pristine GaAs(110) surface, reaction Ti(NMe2)4 → Ti(NMe2)3* + NMe2* (dissociative adsorption), 1.35 nm² cell by RPBE//r²SCAN+rVV10 (remark: not checked against measurements) -> ΔE_ads before reaction (negative if bound) 1.26 eV, energy of the product relative to the separated reactants 1.30 eV
amorphous In-Ga-Zn oxide (In:Ga:Zn = 3:2:1), O atom (bonded to 2 In and 1 Ga; 3.67 Å from the defect) at an O vacancy (charge +2; the missing O was bonded to 1 In and 2 Ga; nearest metals In at 2.3 Å, Ga at 2.3 Å, Ga at 2.4 Å, In at 2.9 Å and In at 3.4 Å) by LAK on r²SCAN geometries (remark: such values missed their lab check; a learned potential made the glass; includes a lasting rearrangement of the glass; the sign means little, as η is near 1) -> ¹⁷O quadrupole coupling C_Q (eQV_zz/h) 2.77 MHz